Simulation summary

Within rVV10, YHBr2 (P63/mmc, hexagonal) (-2.4% biaxial strain in the (0001) plane) is found to have a lowest optical phonon at the zone centre (negative if imaginary) of 19.42 cm⁻¹. vacancy-ordered double perovskite cesium hafnium chloride was studied in r2SCAN, where its lowest optical phonon at the zone centre (negative if imaginary) equals 50.34 cm⁻¹, its mean lattice thermal conductivity at 300 K equals 0.427 W/(m K) and its mean lattice thermal conductivity at 300 K with a single isotope of each element equals 0.429 W/(m K). CsAlS2 (C2/c) was studied in PBEsol, where its lowest optical phonon at the zone centre (negative if imaginary) equals 36.05 cm⁻¹, its mean electronic relative permittivity equals 3.620 and its long-wavelength refractive index (mean over directions) equals 1.903. Within r2SCAN, Rb2CdCl2Br2 (I4/mmm, tetragonal) is found to have a lowest optical phonon at the zone centre (negative if imaginary) of 44.00 cm⁻¹, a mean electronic relative permittivity of 2.832, a long-wavelength refractive index (mean over directions) of 1.683 and a birefringence (extraordinary less ordinary index) of 0.010.